r2SCAN predicts that Ni7Ge in P-6m2, hexagonal ((0001) biaxial strain, ε = +3.6%) has a net spin moment of 0.52 μB per atom. PET-OMat-S (machine-learned potential) gives Co4WTi5 in P4/mmm, tetragonal (remark: without LO-TO splitting) a highest optical phonon frequency at Γ of 314 1/cm. HSE06 gives VBaNaF6 in P312, trigonal ((0001) biaxial strain, ε = -0.5%) a maximum atom-resolved spin moment of 1.869 μB, a strain energy of 0.235 meV/atom and an average of the two in-plane principal stresses (tension taken as positive) of -0.327 GPa. HSE06 gives Y5O7 in C2/m (+4.5% uniaxial strain along [010]) an atomic volume of 13.9 Å^3/atom. PBEsol gives HgMnBr2 in C2/m, monoclinic a calculated energy gap of 1.07 eV. PBEsol gives Cu2BeGeS4 in I-4, tetragonal ((001) biaxial strain, ε = -1.5%) an optical absorption threshold at 10 per micron of 1.676 eV, a reflectance at 589 nm of 29.90 %, a real part of the complex refractive index at 589 nm of 2.933, an extinction coefficient k at 589 nm of 1.126, a real part of the complex refractive index at 193 nm of 2.481 and an extinction coefficient k at 193 nm of 1.722. r2SCAN gives Ru5Pt4 in I4/mmm, tetragonal (lattice parameters set to Ag4Ru5 values) (remark: doubtful: the k-mesh, or the interpolation on it, may be too coarse) a mean density of states in a window of roughly ±0.2 eV centred on EF of 1.208 states/eV per atom. LDA gives Li3Ge in Fm-3m, cubic an atomic volume of 14.1 Å^3/atom. LDA predicts that Co4Ga in I4/m has an atomic volume of 10.4 Å^3/atom. PBEsol predicts that Pd3In4 in C2/m has an atomic volume of 20.7 Å^3/atom. HSE06 predicts that CrMoTa2N4 in P-6m2, hexagonal has a calculated energy gap of 0.00 eV. PBEsol gives FeBe5 in F-43m, cubic (magnetic moments reversed on every other (111) plane) a mass density of 3.454 g/cm^3 and a mean nearest-neighbour (NN) spacing of 2.149 Å. Experimentally, FeBe5 (phase not stated) has a density of 3.289 g/cm³ (X-ray density). r2SCAN gives Y4SeS2 in R-3m, rhombohedral a single-crystal elastic constant C33 of 127.9 GPa, a single-crystal elastic constant C44 of 42.63 GPa, a Poisson's ratio (Voigt–Reuss–Hill average) of 0.275, a longitudinal sound velocity vl (polycrystalline) of 5.171 km/s, a transverse wave speed cT in a polycrystalline solid of 2.880 km/s and a Debye temperature derived from elastic moduli of 330.0 K. LAK gives CuMoO4 in P4/nbm a net spin moment of 0.17 μB per atom. WC gives a nanosheet of VOCl (biaxially strained in plane by +2.4%) a net spin moment of 0.67 μB per atom. r2SCAN gives NiCo2Ru2 in I4mm, tetragonal (remark: doubtful; without LO-TO splitting) a highest optical phonon frequency at Γ of 255 1/cm.